Hg2CdTe2Se (Cmc21), interstitial Li; the study of a defect (r²SCAN+rVV10, against HSE06's band edges); defect formation energy at mid-gap under the most favorable growth conditions 0.18 eV; interstitial formation energy at mid-gap (elemental reference) -1.58 eV
SrPtCd (Pnma); r²SCAN+rVV10; modulus of rigidity 27 GPa; tensile modulus 72 GPa
(NH4)2C4O6N8·2H2O (P-1); r²SCAN+rVV10; computed energy band gap 2.52 eV
MgZn3Te4 (I-42m); r²SCAN+rVV10; magnetic moment 0.00 μB/atom
Sc2ZnAl3Ge4 (Pm); DFT (r2SCAN); volume per atom 19.0 Å^3/atom
La2AlTe (Cmcm); hybrid DFT (HSE06); computed energy band gap 0.00 eV
Pd2AgGa(110) slab (P4/mmm); DFT (r2SCAN); γ_surf 1.19 J/m2
Zn3V2TeO10 (P21/c); hybrid DFT (HSE06); computed energy band gap 4.27 eV; vs measured: Zn3V2TeO10 (monoclinic): band gap 2.96 eV
SiO2 (I-42d); hybrid DFT (HSE06); computed energy band gap 7.73 eV; vs measured: SiO2 (amorphous, fused silica): band gap 8.9 eV
CaI2 (P-3m1); r²SCAN+rVV10; mass density 4.03 g/cm³; energy above the lowest-energy combination of other phases -705 meV per atom; cohesive energy 3.54 eV per atom; vs measured: density 3.95 g/cm³ (293 K), cohesive energy 3.18 eV per atom (heats of formation)
γ-Pb3V2O8; hybrid DFT (HSE06); computed energy band gap 4.32 eV
Zr4CoCu3 (Pmm2); DFT (r2SCAN); volume per atom 17.3 Å^3/atom
MnIr5 (P2/m); DFT (r2SCAN); mass density 20.00 g/cm³; energy above the lowest-energy combination of other phases 18 meV per atom; cohesive energy 6.64 eV per atom; DOS(E_F) 0.77 per eV per atom
M-SbOF(010) slab; r²SCAN+rVV10; electron affinity E_ea calculated with a semilocal XC functional 2.68 eV; semi-local DFT ionization potential (IP) 6.34 eV
Mg3Ir2O9 (R-3c); DFT (r2SCAN); site magnetic moment (max.) 0.92 μB; J_s 0.00 T; energy of the lowest non-ferromagnetic order relative to the ferromagnetic state -91 meV per magnetic atom
Ba2SnTe3(20-1) slab (C2/c); r²SCAN+rVV10; γ_surf 0.33 J/m2